At the r2SCAN+rVV10 level, the etch step (*Ge)SiHCl2 + HCl(g) → *GeH + SiHCl3(g) (HCl breaking the last Si-Ge back bond) on Ge(111) surface with each topmost Ge atom bonded to one H atom (1.25 nm² cell) (remark: its k-points omit Γ, so the gap may be too wide) shows a lowest unoccupied level of the slab (after the step, with any gaseous product gone, relative to vacuum) of -3.20 eV.
According to r2SCAN+rVV10//rev-vdW-DF2, SiCl<sub>2</sub>F<sub>2</sub>* → SiClF<sub>2</sub>* + Cl* on the Si-terminated Mo<sub>5</sub>Si<sub>3</sub>(110) surface (remark: not checked against measurements) has a reaction energy (each species adsorbed separately) of -1.41 eV.
At the PW6B95-D3(BJ)//ωB97X-D3(BJ) level, the gas-phase ligand exchange NiCl2 + Al(N(CH3)2)3 → Ni(N(CH3)2)Cl + Al(N(CH3)2)2Cl (remark: not checked against measurements) shows a reaction enthalpy at 298 K of -27.2 kJ/mol.
At the HSE06 (relaxed in HSE06) level, one Cl atom replacing one O atom in amorphous In-Ga-Zn oxide (In:Ga:Zn atomic ratio 5:1:6) (at an O site originally bonded to In at 2.14 Å, In at 2.20 Å, In at 2.21 Å) (remark: a learned potential made the glass; not checked against measurements; one site in one model; includes a lasting rearrangement of the glass) shows a Fermi level, counted upwards from the conduction band minimum, at which the ion takes two electrons and parts into a neutral O vacancy and a distant ion (charge +1) of 0.40 eV.
At the PBEsol level, the band of the Si-O stretch of O bonded to Al and Si (mixed with the Al-O stretch of O bonded to Al and Si; one mode per cell) at the reacting site after the step O-H* + SiMe3(NMe2) → O-SiMe3* + HNMe2 on (10-10) face of AlN whose topmost Al atoms each carry one OH and whose topmost N atoms each carry one H (0.9 nm² cell) (remark: not checked against measurements; the product may have lower forms; rough, from few k-points) shows an infrared intensity (per cell, summed over both in-plane directions) of 6.2 km/mol.
According to r²SCAN, interstitial H at the core of the 30° Shockley partial dislocation with In core atoms in InP (F-43m, #216) (Burgers vector 1/6⟨112⟩, line along ⟨110⟩, glide plane (111), core structure: glide set, with its core atoms paired along the line, one defect per 16.7 Å of line) (remark: this method missed its lab check in Si; includes the potential of a charged line, which depends on the cell) has a binding energy to the dislocation (positive if they attract, charge +1) of 1.27 eV.
According to r2SCAN on r2SCAN+rVV10 geometries, intact adsorbed Cl2 on bare β-Si<sub>3</sub>N<sub>4</sub> (0001) surface (coverage 0.67 per nm²) (remark: the surface is metastable, as it has a lower form; at best metastable, as a reacted form is lower) has a shift of the vacuum level by the adsorbate (relative to the adsorbate-free surface) of 0.01 eV.
At the r²SCAN level, GaSb (F-43m, #216) (in compression along [111], other stresses relaxed) shows a transverse strain (along [1-10], at 12% compressive strain) of 3.2 % and a transverse strain (along [1-10], at 14% compressive strain) of 3.8 %.
At the r2SCAN+rVV10//rev-vdW-DF2 level, the reaction AlH3(N(CH3)3)* → AlH2(N(CH3)3)* + H* on Al-terminated Al3Ti(110) precovered with 3.6 N(CH3)2 per nm² (1.4 nm² cell) (remark: the same calculation in rev-vdW-DF2 missed its lab check on clean surfaces' barriers; the layer rearranges into a higher form than its reference, and a lower one may exist; any barrier to entering the layer is left out) shows an energy of the transition state relative to the gas-phase reactant of -0.27 eV.
At the r2SCAN+rVV10 level, layered hexagonal (held flat) AlN with In on 4.17% of the cation sites and La on 4.17% of the cation sites (stress-free, one quasi-random Al44In2La2N48 cell) shows an effective coordination number of Al of 4.4, a mean bond length of Al of 1.948 Å, an effective coordination number of In of 4.8, a mean bond length of In of 2.158 Å, an effective coordination number of La of 4.9 and a mean bond length of La of 2.300 Å.
According to r²SCAN, an O atom (bonded to 1 In and 3 Zn; 3.30 Å from the defect) at an O vacancy (charge +2; the missing O was bonded to 2 In and 2 Zn; nearest metals Zn at 2.1 Å, Zn at 2.2 Å, In at 2.3 Å, In at 2.8 Å and In at 3.3 Å) in amorphous In-Zn oxide (In:Zn = 1:1) (remark: such values missed their lab check; a learned potential made the glass) has a quadrupole coupling C_Q of ¹⁷O of 3.75 MHz and a field-gradient asymmetry η of 0.46.
At the transition-state theory on RPBE with PBEsol's prefactor level, a single Ru atom adsorbed at an A-type, square-microfaceted step of Pd(111) (remark: the same calculation in r2SCAN+rVV10 missed its lab check on barriers; the adatom is metastable, as it's lower once it enters or rearranges the surface; the slab's magnetism may be an artefact) shows a rate per path of hopping on the terrace (25 °C) of 9e+10 s⁻¹.